Computed values

1. TiO2(001) (anatase, hydroxylated, terminal OH at 4.7 nm⁻²), surface O atom (bonded to Ti, and to Zr of the adsorbate; 0.5 Å below the adsorbate-free surface's top heavy atom) beside the adsorbed product of the step O-H* + ZrCl4 → O-ZrCl3* + HCl, coverage 0.78 per nm²: r2SCAN ΔSCF on r2SCAN+rVV10 geometries (remark: its lab check passed, but had no case like this; the real surface's full reconstruction is left out; the product may have lower forms) binding energy E_b of the oxygen 1s level with respect to the vacuum level of the surface without adsorbates (calibrated to one measured line) 535.76 eV, XPS chemical shift of O 1s from the substrate component 0.11 eV, O 1s XPS shift due to initial-state effects, measured from the substrate's own peak -0.23 eV, relaxation contribution to the O 1s chemical shift with respect to the substrate peak 0.34 eV
2. fluorinated wurtzite ZnO(10-10) slab, 11.9 F per nm², O atom (bonded to C, and to Zn of the surface) of intact adsorbed HCOOH, coverage 0.75 per nm²: r2SCAN ΔSCF on r2SCAN+rVV10 geometries (remark: its lab check passed, but had no case like this; the surface is metastable, as it has a lower form; at best metastable, as a reacted form is lower) binding energy E_b of the oxygen 1s level with respect to the vacuum level of the surface without adsorbates (calibrated to one measured line) 539.20 eV, XPS chemical shift of O 1s from the substrate component 2.03 eV, O 1s XPS shift due to initial-state effects, measured from the substrate's own peak 0.37 eV, relaxation contribution to the O 1s chemical shift with respect to the substrate peak 1.66 eV
3. hydroxyl-covered β-Ga2O3(010) slab with 5.8 terminal and 5.8 bridging OH per nm² of surface, surface O atom (bonded to 2 H and Ga; donating an H bond to Cl; 0.2 Å below the adsorbate-free surface's top heavy atom) beside reacted HCl (split into Cl (on Ga) and H (on O)), coverage 0.73 per nm²: PBEsol ΔSCF on r2SCAN+rVV10 geometries (remark: its lab check passed, but had no case like this; other products may be lower) binding energy E_b of the oxygen 1s level with respect to the vacuum level of the surface without adsorbates (calibrated to one measured line) 539.22 eV, XPS chemical shift of O 1s from the substrate component 3.45 eV
4. hydroxylated alpha-phase Al2O3 (0001) with 15.3 × 10¹⁴ bridging OH groups per cm², surface O atom (bonded to H and 2 Al, and to Al of the adsorbate; 0.1 Å above the adsorbate-free surface's top heavy atom) beside the adsorbed product of the step O-AlMe(OiPr)* + H2O → O-Al(OH)(OiPr)* + CH4 (earlier: AlMe2(OiPr) monomer binds at O-H and loses Me as CH4), coverage 0.73 per nm²: r2SCAN ΔSCF on r2SCAN+rVV10 geometries (remark: its lab check passed, but had no case like this; the product may have lower forms) binding energy E_b of the oxygen 1s level with respect to the vacuum level of the surface without adsorbates (calibrated to one measured line) 536.82 eV, XPS chemical shift of O 1s from the substrate component 2.58 eV, O 1s XPS shift due to initial-state effects, measured from the substrate's own peak 1.85 eV, relaxation contribution to the O 1s chemical shift with respect to the substrate peak 0.73 eV